Relaxed structures from a DFT study of these cases:
- the reaction Hf(tfac)2* + Cl* + Htfac(g) → Hf(tfac)3* + HCl(g) (tfac = trifluoroacetylacetonate) at a top Hf atom (originally bonded to 4 O and 3 Cl) on chlorinated monoclinic HfO2(-111), with 9.2 Cl per nm²
- the reaction Hf(tfac)3* + Cl* → Hf vacancy + HfCl(tfac)3(g) (tfac = trifluoroacetylacetonate) at a top Hf atom (originally bonded to 4 O and 3 Cl) on chlorinated monoclinic HfO2(-111), with 9.2 Cl per nm²
- the reaction Hf* + 4 Cl* → Hf vacancy + HfCl4(g) at a top Hf atom (originally bonded to 4 O and 3 Cl) on chlorinated monoclinic HfO2(-111), with 9.2 Cl per nm²
- the reaction Hf* + 4 Cl* + 3 Htfac(g) → Hf vacancy + HfCl(tfac)3(g) + 3 HCl(g) (tfac = trifluoroacetylacetonate) at a top Hf atom (originally bonded to 4 O and 3 Cl) on chlorinated monoclinic HfO2(-111), with 9.2 Cl per nm²
- a top Hf atom (originally bonded to 4 O and 3 Cl) carrying 2 tfac (the surface has 2 Cl fewer; tfac = trifluoroacetylacetonate) on chlorinated monoclinic HfO2(-111), with 9.2 Cl per nm²
- a top Hf atom (originally bonded to 4 O and 3 Cl) carrying 3 tfac (the surface has 3 Cl fewer; tfac = trifluoroacetylacetonate) on chlorinated monoclinic HfO2(-111), with 9.2 Cl per nm²

They can include metastable forms and reference structures, such as a clean host or a free molecule. Learned potentials proposed many of the starting structures, and made any amorphous part.

A slab (C15Cl21F9H12Hf36O66), relaxed in r2SCAN+rVV10 with the first 42 atoms held:
159
Lattice="11.8704 0 0 -4.9449 11.0328 0 0 0 30" pbc="T T F"
Cl 4.511 2.11 6
Cl -1.092 5.788 6.001
Cl 5.171 9.465 6
Cl -0.351 2.509 6.469
Cl 5.913 6.187 6.468
Cl 0.31 9.863 6.469
Cl 7.944 3.608 6.684
Cl 2.34 7.286 6.684
Cl -3.265 10.963 6.684
Cl 7.888 0.628 6.99
Cl 2.283 4.305 6.99
Cl -3.322 7.982 6.99
O 10.39 0.469 8.192
Hf 9.594 2.335 8.177
O 4.785 4.146 8.191
Hf 3.989 6.012 8.177
O -0.821 7.824 8.192
Hf -1.616 9.69 8.177
Hf 3.752 2.41 8.281
Hf -1.853 6.087 8.281
Hf 4.413 9.765 8.281
O 4.139 0.48 8.472
O -1.466 4.158 8.473
O 4.799 7.835 8.473
Hf 6.124 0.074 8.667
Hf 0.519 3.752 8.666
Hf 6.784 7.429 8.666
O 1.78 2.051 8.759
O 8.045 5.729 8.76
O 2.44 9.406 8.759
Hf 0.452 0.42 8.874
Hf 6.717 4.098 8.874
Hf 1.112 7.775 8.874
O 5.896 2.092 9.122
O 0.29 5.77 9.121
O 6.556 9.447 9.121
O -0.585 2.196 9.509
O 5.681 5.873 9.509
O 0.076 9.551 9.509
O 8.383 2.891 9.671
O 2.777 6.569 9.671
O -2.828 10.246 9.671
O -1.815 6.569 10.343
O 3.75 2.916 10.402
O 4.43 10.274 10.408
O 6.607 0.19 10.715
O 1.004 3.856 10.746
O 7.28 7.542 10.742
O 0.229 0.316 10.994
O 6.503 3.935 10.987
O 0.902 7.658 10.967
Hf -0.132 5.697 11.248
Hf 5.449 2.018 11.281
Hf 6.092 9.373 11.317
O 4.187 0.43 11.501
Hf -0.275 2.333 11.639
O -1.415 4.095 11.586
O 4.923 7.727 11.593
Hf 0.386 9.67 11.587
O 4.022 5.371 11.75
Hf 5.985 5.891 11.68
Hf 2.935 7.177 11.673
Hf -2.698 10.852 11.66
Hf 8.493 3.437 11.752
Hf -2.79 7.462 11.84
O -1.561 9.085 11.765
O 9.68 1.702 11.904
Hf 8.406 0.075 11.971
Hf 2.825 3.772 11.985
O 2.411 9.231 12.246
O 8.135 5.49 12.252
O 1.744 1.855 12.363
O 7.207 1.842 12.51
O 1.621 5.609 12.473
O -3.98 9.315 12.481
O -0.974 6.703 12.79
O 4.515 2.878 12.899
O 5.112 10.199 12.942
O 5.985 5.306 13.623
O 0.477 10.156 13.603
O -0.136 2.813 13.737
O 3.149 7.375 13.711
O -2.45 10.916 13.778
O -3.2 7.328 13.871
O 8.429 3.464 14
O 3.062 10.953 14.146
O 2.628 3.933 14.189
Hf 1.374 1.56 14.446
Hf 7.83 5.476 14.385
Hf 2.149 9.048 14.379
Hf 2.151 5.879 14.598
Hf -3.537 9.273 14.605
O -1.977 5.172 14.673
O 0.846 7.516 14.702
O -4.817 10.979 14.665
Hf 7.593 1.782 14.821
Hf -1.123 7.011 14.755
Cl 6.112 8.1 14.836
O -1.535 8.946 14.863
O 5.606 1.552 14.966
Hf 4.439 3.255 14.954
Hf 5.039 10.525 15.038
Hf -0.737 10.925 15.014
O 9.704 1.504 15.112
O 3.209 1.701 15.294
Hf -1.41 3.365 15.263
O 3.598 9.048 15.84
O 3.471 6.091 15.984
Cl 6.611 4.14 16.217
Cl 0.311 5.31 16.251
Cl 0.546 2.323 16.64
Cl 8.72 7.011 16.586
Cl 0.715 9.864 16.634
Cl -2.794 10.421 16.831
O 3.989 3.585 17.044
O 5.701 10.396 17.045
Cl 7.747 1.087 17.155
Hf 3.737 7.548 17.295
Cl 9.619 3.782 17.488
O 5.718 7.619 17.706
H 5.362 1.474 17.785
H 3.653 1.017 17.873
O 1.721 7.435 17.88
C 4.028 3.068 18.2
H -0.986 7.812 18.231
C 6.134 10.475 18.226
C 4.427 1.64 18.328
H 10.323 1.427 18.49
C 6.495 8.065 18.625
O 3.8 6.063 18.795
H -0.424 6.232 18.757
C 1.022 7.8 18.885
O 3.63 9.049 18.868
C 6.734 9.375 18.908
C 10.991 0.722 18.976
H 0.123 1.157 19.03
F 7.067 5.791 19.01
C -0.374 7.297 18.982
H 4.563 1.331 19.362
C 3.707 3.756 19.393
C 3.589 5.116 19.596
C 7.079 7 19.561
C 2.766 9.24 19.774
H 7.306 9.603 19.797
F 8.339 7.294 19.925
C 1.51 8.677 19.863
H 10.675 0.529 20
H -0.806 7.493 19.96
H 3.62 3.141 20.276
F 8.183 0.441 20.382
F 6.343 6.939 20.691
H 0.882 8.92 20.705
C 3.205 10.223 20.866
C 3.121 5.564 20.995
F 1.773 5.693 20.977
F 3.632 6.75 21.334
F 4.438 9.917 21.3
F 2.387 10.217 21.925
F 3.423 4.692 21.964

A slab (C15Cl21F9H12Hf36O66), relaxed in r2SCAN+rVV10 with the first 42 atoms held:
159
Lattice="11.8704 0 0 -4.9449 11.0328 0 0 0 30" pbc="T T F"
Cl 4.511 2.11 6
Cl -1.092 5.788 6.001
Cl 5.171 9.465 6
Cl -0.351 2.509 6.469
Cl 5.913 6.187 6.468
Cl 0.31 9.863 6.469
Cl 7.944 3.608 6.684
Cl 2.34 7.286 6.684
Cl -3.265 10.963 6.684
Cl 7.888 0.628 6.99
Cl 2.283 4.305 6.99
Cl -3.322 7.982 6.99
O 10.39 0.469 8.192
Hf 9.594 2.335 8.177
O 4.785 4.146 8.191
Hf 3.989 6.012 8.177
O -0.821 7.824 8.192
Hf -1.616 9.69 8.177
Hf 3.752 2.41 8.281
Hf -1.853 6.087 8.281
Hf 4.413 9.765 8.281
O 4.139 0.48 8.472
O -1.466 4.158 8.473
O 4.799 7.835 8.473
Hf 6.124 0.074 8.667
Hf 0.519 3.752 8.666
Hf 6.784 7.429 8.666
O 1.78 2.051 8.759
O 8.045 5.729 8.76
O 2.44 9.406 8.759
Hf 0.452 0.42 8.874
Hf 6.717 4.098 8.874
Hf 1.112 7.775 8.874
O 5.896 2.092 9.122
O 0.29 5.77 9.121
O 6.556 9.447 9.121
O -0.585 2.196 9.509
O 5.681 5.873 9.509
O 0.076 9.551 9.509
O 8.383 2.891 9.671
O 2.777 6.569 9.671
O -2.828 10.246 9.671
O 3.751 2.905 10.394
O -1.82 6.572 10.351
O 4.431 10.258 10.387
O 6.604 0.174 10.718
O 1 3.869 10.743
O 7.285 7.548 10.744
O 0.216 0.298 10.983
O 6.498 3.951 10.982
O 0.907 7.648 10.971
Hf 5.447 2.021 11.276
Hf -0.151 5.706 11.251
Hf 6.109 9.366 11.278
O 4.197 0.433 11.51
Hf -0.289 2.32 11.638
O -1.412 4.089 11.582
O 4.922 7.726 11.595
Hf 0.389 9.652 11.616
Hf 8.485 3.447 11.747
Hf 5.992 5.905 11.683
Hf 2.944 7.164 11.7
Hf -2.694 10.854 11.661
O 4.018 5.356 11.762
O -1.56 9.088 11.766
Hf 8.374 0.09 11.925
O 9.666 1.692 11.892
Hf 2.79 3.764 11.946
Hf -2.787 7.465 11.869
O 1.732 1.834 12.315
O 8.152 5.489 12.251
O 2.442 9.181 12.264
O 7.191 1.887 12.457
O 1.611 5.605 12.516
O -3.974 9.324 12.498
O -0.974 6.723 12.793
O 4.517 2.93 12.918
O 5.124 10.186 12.884
O 6.016 5.472 13.633
O 0.486 10.141 13.61
O -0.173 2.764 13.717
O 3.222 7.264 13.797
O -2.391 10.975 13.789
O -3.219 7.338 13.902
O 8.411 3.46 14.008
O 3.025 11.023 14.009
O 2.447 3.766 14.078
Hf 1.411 1.616 14.44
Hf 7.851 5.486 14.397
Hf 2.212 9.031 14.415
O -1.946 5.162 14.623
Hf 2.176 5.786 14.575
Hf -3.501 9.308 14.62
O 0.908 7.431 14.718
O -4.765 11.002 14.667
Hf 7.563 1.777 14.824
Hf -1.084 7 14.778
O -1.506 8.939 14.84
Hf 4.344 3.277 14.914
Hf 5.037 10.535 14.857
O 5.574 1.544 14.955
Hf -0.714 10.929 15.04
O 9.663 1.485 15.139
Hf -1.431 3.34 15.244
Cl 6.231 8.198 15.216
O 3.202 1.74 15.426
O 3.707 9.276 15.623
O 3.618 5.141 15.898
Cl 6.539 4.108 16.17
Cl 0.316 5.245 16.239
Cl 0.799 9.745 16.578
Cl 0.451 2.218 16.658
Cl -2.989 6.938 16.66
Cl -2.697 10.416 16.856
Cl 7.682 1.117 17.17
F 5.636 10.383 17.29
Cl 9.581 3.728 17.448
H 5.193 1.09 17.68
O 4.011 3.296 17.714
O 2.229 6.915 17.787
O 4.813 7.303 17.821
Hf 3.714 5.442 17.95
C 4.469 8.45 18.241
C 5.61 9.483 18.346
F 6.794 8.896 18.374
C 2.135 7.955 18.532
C 4.642 1.195 18.609
C 3.748 2.373 18.57
H 0.004 7.856 18.612
O 1.914 4.556 18.695
C 3.224 8.815 18.718
H 4.109 0.282 18.867
O 5.554 5.03 18.869
H 8.164 5.696 19.007
C 0.844 8.154 19.239
H 3.083 9.775 19.191
H 5.403 1.382 19.376
C 1.782 3.511 19.39
F 5.477 10.238 19.436
C 2.674 2.459 19.463
H 7.838 4.107 19.636
H 0.72 9.172 19.602
C 7.691 5.168 19.842
C 6.243 5.486 19.84
F -0.185 2.309 19.988
F -0.299 4.475 20.017
H 2.468 1.626 20.12
O 3.451 6.071 20.051
H 0.867 7.473 20.099
C 0.499 3.434 20.233
H 8.178 5.45 20.772
C 5.663 6.228 20.883
C 4.295 6.408 20.932
F 0.83 3.428 21.542
H 6.278 6.561 21.705
F 2.953 8.13 21.841
C 3.65 7.03 22.175
F 2.795 6.162 22.731
F 4.546 7.384 23.105

A slab (C15Cl21F9H12Hf36O66), relaxed in r2SCAN+rVV10 with the first 42 atoms held:
159
Lattice="11.8704 0 0 -4.9449 11.0328 0 0 0 30" pbc="T T F"
Cl 4.511 2.11 6
Cl -1.092 5.788 6.001
Cl 5.171 9.465 6
Cl -0.351 2.509 6.469
Cl 5.913 6.187 6.468
Cl 0.31 9.863 6.469
Cl 7.944 3.608 6.684
Cl 2.34 7.286 6.684
Cl -3.265 10.963 6.684
Cl 7.888 0.628 6.99
Cl 2.283 4.305 6.99
Cl -3.322 7.982 6.99
O 10.39 0.469 8.192
Hf 9.594 2.335 8.177
O 4.785 4.146 8.191
Hf 3.989 6.012 8.177
O -0.821 7.824 8.192
Hf -1.616 9.69 8.177
Hf 3.752 2.41 8.281
Hf -1.853 6.087 8.281
Hf 4.413 9.765 8.281
O 4.139 0.48 8.472
O -1.466 4.158 8.473
O 4.799 7.835 8.473
Hf 6.124 0.074 8.667
Hf 0.519 3.752 8.666
Hf 6.784 7.429 8.666
O 1.78 2.051 8.759
O 8.045 5.729 8.76
O 2.44 9.406 8.759
Hf 0.452 0.42 8.874
Hf 6.717 4.098 8.874
Hf 1.112 7.775 8.874
O 5.896 2.092 9.122
O 0.29 5.77 9.121
O 6.556 9.447 9.121
O -0.585 2.196 9.509
O 5.681 5.873 9.509
O 0.076 9.551 9.509
O 8.383 2.891 9.671
O 2.777 6.569 9.671
O -2.828 10.246 9.671
O 3.751 2.906 10.406
O -1.816 6.567 10.351
O 4.429 10.263 10.376
O 6.596 0.174 10.72
O 1.006 3.867 10.746
O 7.288 7.549 10.738
O 0.216 0.298 10.982
O 6.495 3.954 10.988
O 0.908 7.645 10.971
Hf -0.143 5.702 11.249
Hf 5.441 2.026 11.289
Hf 6.112 9.365 11.26
O 4.199 0.431 11.523
Hf -0.288 2.32 11.638
O -1.408 4.091 11.581
O 4.918 7.731 11.574
Hf 0.389 9.648 11.621
Hf 8.485 3.451 11.747
Hf 5.999 5.915 11.684
Hf 2.947 7.167 11.702
Hf -2.694 10.85 11.664
O 4.024 5.357 11.779
O -1.563 9.085 11.767
Hf 8.363 0.093 11.908
O 9.664 1.691 11.89
Hf -2.788 7.459 11.863
Hf 2.798 3.763 11.963
O 8.159 5.485 12.245
O 1.735 1.825 12.319
O 2.438 9.18 12.263
O 7.189 1.89 12.452
O 1.616 5.6 12.521
O -3.982 9.32 12.494
O -0.957 6.742 12.788
O 5.114 10.178 12.857
O 4.524 2.936 12.952
O 6.036 5.611 13.647
O 0.477 10.111 13.625
O -0.173 2.762 13.712
O 3.222 7.273 13.801
O -2.385 10.951 13.796
O -3.219 7.344 13.895
O 8.383 3.468 14.016
O 3.01 11.023 13.986
O 2.437 3.746 14.096
Hf 1.4 1.604 14.435
Hf 7.852 5.49 14.41
Hf 2.226 9.031 14.435
O -1.933 5.155 14.577
Hf 2.186 5.782 14.579
Hf -3.495 9.299 14.61
O -4.766 11.001 14.646
Hf 7.548 1.772 14.821
Hf -1.073 6.981 14.766
O 0.918 7.414 14.772
Hf 5.038 10.55 14.798
O -1.502 8.916 14.889
O 5.559 1.52 14.979
Hf 4.297 3.239 14.974
O 9.661 1.489 15.088
Hf -0.707 10.892 15.066
Hf -1.444 3.339 15.235
Cl 6.245 8.285 15.335
O 3.175 1.683 15.44
O 3.73 9.317 15.625
O 3.57 5.133 15.932
Cl 6.488 4.105 16.16
Cl 0.323 5.146 16.191
Cl -3.046 6.87 16.625
Cl 0.875 9.755 16.597
Cl 0.401 2.153 16.672
Cl -2.727 10.362 16.893
Cl 7.754 1.11 17.145
Cl 9.531 3.777 17.417
H 5.244 1.106 17.495
H -0.303 7.703 17.499
O 3.868 3.199 17.604
O 4.854 7.01 17.795
O 2.055 6.752 17.95
Hf 3.64 5.321 18.015
H 5.155 9.451 17.98
H 6.93 9.244 18.147
C 4.739 1.171 18.453
C 3.741 2.251 18.469
C -0.182 7.363 18.521
C 5.774 7.493 18.529
H -0.697 6.4 18.629
C 5.95 8.972 18.55
H 4.331 0.212 18.765
C 1.249 7.139 18.865
O 1.943 4.407 18.96
O 5.413 4.659 18.951
H 5.527 1.462 19.16
H -0.656 8.075 19.196
C 6.604 6.677 19.323
C 2.73 2.24 19.439
C 6.376 5.328 19.456
C 1.852 3.294 19.56
H 5.926 9.321 19.586
H 7.441 7.123 19.838
F 7.455 3.263 19.875
F -0.426 3.735 19.996
O 3.663 6.113 20.05
H 2.614 1.367 20.06
C 1.629 7.305 20.207
C 7.284 4.493 20.36
C 0.676 3.222 20.537
F 8.486 5.055 20.533
C 2.824 6.812 20.686
F 0.416 1.97 20.93
H 0.942 7.779 20.889
F 0.978 3.945 21.633
F 6.707 4.378 21.573
C 3.241 7.071 22.135
F 4.395 7.763 22.15
F 3.446 5.919 22.781
F 2.332 7.777 22.819

A slab (C15Cl21F9H12Hf36O66), relaxed in r2SCAN+rVV10 with the first 42 atoms held:
159
Lattice="11.8704 0 0 -4.9449 11.0328 0 0 0 30" pbc="T T F"
Cl 4.511 2.11 6
Cl -1.092 5.788 6.001
Cl 5.171 9.465 6
Cl -0.351 2.509 6.469
Cl 5.913 6.187 6.468
Cl 0.31 9.863 6.469
Cl 7.944 3.608 6.684
Cl 2.34 7.286 6.684
Cl -3.265 10.963 6.684
Cl 7.888 0.628 6.99
Cl 2.283 4.305 6.99
Cl -3.322 7.982 6.99
O 10.39 0.469 8.192
Hf 9.594 2.335 8.177
O 4.785 4.146 8.191
Hf 3.989 6.012 8.177
O -0.821 7.824 8.192
Hf -1.616 9.69 8.177
Hf 3.752 2.41 8.281
Hf -1.853 6.087 8.281
Hf 4.413 9.765 8.281
O 4.139 0.48 8.472
O -1.466 4.158 8.473
O 4.799 7.835 8.473
Hf 6.124 0.074 8.667
Hf 0.519 3.752 8.666
Hf 6.784 7.429 8.666
O 1.78 2.051 8.759
O 8.045 5.729 8.76
O 2.44 9.406 8.759
Hf 0.452 0.42 8.874
Hf 6.717 4.098 8.874
Hf 1.112 7.775 8.874
O 5.896 2.092 9.122
O 0.29 5.77 9.121
O 6.556 9.447 9.121
O -0.585 2.196 9.509
O 5.681 5.873 9.509
O 0.076 9.551 9.509
O 8.383 2.891 9.671
O 2.777 6.569 9.671
O -2.828 10.246 9.671
O -1.814 6.567 10.339
O 3.752 2.915 10.412
O 4.429 10.277 10.406
O 6.605 0.191 10.717
O 1.008 3.854 10.746
O 7.28 7.542 10.74
O 0.229 0.317 10.994
O 6.502 3.935 10.989
O 0.903 7.656 10.968
Hf -0.13 5.695 11.244
Hf 5.45 2.02 11.288
Hf 6.092 9.375 11.313
O 4.188 0.433 11.504
Hf -0.275 2.332 11.637
O -1.413 4.092 11.582
O 4.921 7.731 11.585
Hf 0.383 9.669 11.591
O 4.025 5.37 11.749
Hf 5.99 5.897 11.675
Hf 2.937 7.175 11.673
Hf -2.696 10.851 11.66
Hf 8.493 3.437 11.752
Hf -2.788 7.458 11.837
O -1.562 9.083 11.761
O 9.679 1.701 11.905
Hf 8.402 0.077 11.969
Hf 2.827 3.773 11.992
O 8.145 5.483 12.246
O 2.41 9.228 12.244
O 1.744 1.854 12.366
O 7.206 1.843 12.509
O 1.625 5.602 12.476
O -3.979 9.315 12.477
O -0.977 6.702 12.779
O 4.522 2.892 12.925
O 5.109 10.198 12.937
O 5.997 5.365 13.617
O 0.463 10.145 13.608
O -0.147 2.803 13.736
O 3.163 7.367 13.712
O -2.438 10.912 13.78
O -3.199 7.324 13.869
O 8.411 3.46 14.015
O 3.055 10.951 14.143
O 2.618 3.92 14.203
Hf 1.364 1.553 14.441
Hf 7.829 5.475 14.385
Hf 2.145 9.044 14.371
Hf 2.161 5.874 14.597
Hf -3.533 9.27 14.598
O -1.968 5.161 14.651
Hf -1.12 6.998 14.744
O 0.849 7.489 14.66
O -4.819 10.979 14.652
Hf 7.577 1.774 14.832
Cl 6.12 8.111 14.839
O -1.533 8.931 14.865
O 5.587 1.525 14.951
Hf 4.41 3.214 14.982
Hf 5.038 10.524 15.023
Hf -0.743 10.905 15.047
O 9.687 1.499 15.122
O 3.187 1.685 15.312
Hf -1.42 3.357 15.259
O 3.617 9.052 15.824
O 3.472 6.082 16.003
Cl 6.558 4.15 16.208
Cl 0.311 5.31 16.251
Cl 0.535 2.32 16.637
Cl 8.721 6.978 16.585
Cl 0.783 9.757 16.573
Cl -2.807 10.394 16.814
O 5.697 10.425 17.044
Cl 7.678 1.117 17.165
O 3.981 3.532 17.151
Hf 3.762 7.565 17.275
Cl 9.597 3.788 17.48
F 4.544 1.02 17.621
O 5.742 7.662 17.686
O 1.75 7.389 17.901
H -0.958 7.788 18.207
C 6.134 10.511 18.22
C 3.93 3.192 18.362
H 10.318 1.461 18.486
C 6.502 8.105 18.62
C 4.137 1.699 18.694
H -0.42 6.211 18.756
O 3.89 6.154 18.822
O 3.614 9.098 18.836
C 1.04 7.774 18.887
C 6.738 9.414 18.907
C 10.988 0.757 18.972
H 0.121 1.19 19.028
F 7.046 5.827 19.033
C -0.361 7.278 18.973
F 2.993 1.144 19.139
C 3.704 3.923 19.522
F 5.06 1.514 19.649
C 7.066 7.041 19.567
C 3.668 5.31 19.725
C 2.749 9.281 19.74
H 7.31 9.645 19.796
F 8.322 7.324 19.95
H -0.809 7.494 19.94
C 1.511 8.676 19.852
H 10.67 0.56 19.995
F 8.18 0.496 20.313
H 3.624 3.325 20.421
F 6.314 6.998 20.697
H 0.866 8.947 20.673
C 3.163 10.294 20.815
C 3.367 5.821 21.104
H 2.28 5.896 21.215
H 3.791 6.813 21.238
F 4.379 9.971 21.299
H 3.734 5.146 21.875
F 2.315 10.322 21.854

A slab (C15Cl21F9H12Hf36O66), relaxed in r2SCAN+rVV10 with the first 42 atoms held:
159
Lattice="11.8704 0 0 -4.9449 11.0328 0 0 0 30" pbc="T T F"
Cl 4.511 2.11 6
Cl -1.092 5.788 6.001
Cl 5.171 9.465 6
Cl -0.351 2.509 6.469
Cl 5.913 6.187 6.468
Cl 0.31 9.863 6.469
Cl 7.944 3.608 6.684
Cl 2.34 7.286 6.684
Cl -3.265 10.963 6.684
Cl 7.888 0.628 6.99
Cl 2.283 4.305 6.99
Cl -3.322 7.982 6.99
O 10.39 0.469 8.192
Hf 9.594 2.335 8.177
O 4.785 4.146 8.191
Hf 3.989 6.012 8.177
O -0.821 7.824 8.192
Hf -1.616 9.69 8.177
Hf 3.752 2.41 8.281
Hf -1.853 6.087 8.281
Hf 4.413 9.765 8.281
O 4.139 0.48 8.472
O -1.466 4.158 8.473
O 4.799 7.835 8.473
Hf 6.124 0.074 8.667
Hf 0.519 3.752 8.666
Hf 6.784 7.429 8.666
O 1.78 2.051 8.759
O 8.045 5.729 8.76
O 2.44 9.406 8.759
Hf 0.452 0.42 8.874
Hf 6.717 4.098 8.874
Hf 1.112 7.775 8.874
O 5.896 2.092 9.122
O 0.29 5.77 9.121
O 6.556 9.447 9.121
O -0.585 2.196 9.509
O 5.681 5.873 9.509
O 0.076 9.551 9.509
O 8.383 2.891 9.671
O 2.777 6.569 9.671
O -2.828 10.246 9.671
O 3.768 2.923 10.357
O -1.881 6.595 10.424
O 4.452 10.285 10.389
O 6.622 0.194 10.729
O 0.993 3.854 10.726
O 7.291 7.545 10.766
O 0.237 0.27 10.996
O 6.497 3.988 10.965
O 0.881 7.651 10.997
Hf 5.466 2.006 11.23
Hf -0.202 5.712 11.282
Hf 6.115 9.371 11.281
O 4.852 7.764 11.406
O 4.208 0.406 11.485
O -1.419 4.083 11.513
Hf -0.272 2.288 11.606
Hf 5.977 5.979 11.571
Hf 8.505 3.482 11.715
Hf 2.915 7.199 11.711
Hf 0.398 9.653 11.654
Hf -2.671 10.807 11.694
O 4.062 5.371 11.849
O -1.547 9.036 11.831
Hf 8.389 0.1 11.942
O 9.672 1.697 11.857
Hf 2.785 3.772 11.906
Hf -2.782 7.42 12.061
O 1.784 1.817 12.28
O 2.462 9.217 12.261
O 7.943 5.508 12.41
O 1.582 5.576 12.447
O 7.219 1.973 12.455
O -3.95 9.259 12.59
O 4.507 2.865 12.8
O -1.109 6.533 12.932
O 5.169 10.181 12.892
O -0.148 2.747 13.615
O 0.502 10.065 13.649
O 3.042 7.252 13.748
O -2.301 10.985 13.811
O 8.846 3.551 13.854
O 8.025 0.088 14.018
O 2.522 3.733 14.024
Cl 5.795 6.751 13.992
O -3.209 7.318 14.264
Hf 1.538 1.684 14.4
Hf 1.904 5.72 14.507
Hf 2.25 9.039 14.464
O 0.258 0.114 14.574
O 6.453 3.86 14.64
Hf 7.844 5.351 14.572
Hf 7.613 1.992 14.701
Hf 4.533 3.17 14.743
Hf -3.429 9.38 14.704
Hf 5.11 10.667 14.845
O 5.656 1.44 14.896
O 0.097 5.067 14.994
O 0.92 7.483 14.981
O -1.462 8.929 14.975
Hf -1.281 3.49 15.081
Hf -1.072 6.913 15.099
Hf -0.638 10.89 15.152
O 9.691 1.583 15.267
O 3.297 1.737 15.46
O 3.859 9.293 15.532
O -2.296 5.206 15.555
Cl 3.658 5.173 16.246
Cl 6.561 8.982 16.281
Cl 0.446 2.54 16.649
Cl 1.107 10.034 16.698
Cl -2.547 10.532 16.931
Cl 7.012 5.853 16.959
Cl 7.64 2.433 17.111
Cl -0.98 7.15 17.509
H 3.129 2.177 17.746
H 3.749 8.27 17.841
H 2.264 7.55 18.525
H -0.687 4.34 18.61
O 5.087 3.897 18.718
C 3.153 2.545 18.777
H 2.574 3.469 18.796
C 3.254 7.957 18.759
O 5.183 6.613 18.991
C 4.558 2.829 19.172
O 8.764 4.93 19.233
H 2.695 1.787 19.409
Hf 6.672 5.137 19.405
H 3.082 8.825 19.402
C 4.068 6.939 19.484
C -0.818 4.596 19.66
C -2.08 5.367 19.833
C 5.261 1.922 19.984
H 0.05 5.143 20.021
O 7.192 3.271 20.249
H -0.916 3.66 20.22
H 4.796 0.985 20.25
C 6.542 2.191 20.41
F 8.464 0.835 20.483
O 7.402 6.806 20.459
C 3.586 6.38 20.693
C -2.125 6.516 20.652
C 8.562 7.181 20.845
F -3.794 9.48 20.759
H 2.627 6.698 21.073
H -1.212 6.911 21.067
C 7.342 1.124 21.16
O 5.505 5.05 21.158
F 1.711 11.015 21.316
C 4.348 5.512 21.437
C -3.337 8.521 21.578
F -2.125 8.895 22.012
F 7.695 1.565 22.373
F 3.633 3.631 22.648
F 7.716 8.462 22.637
C 3.806 4.962 22.757
F 2.625 5.497 23.094
F 4.664 5.185 23.755
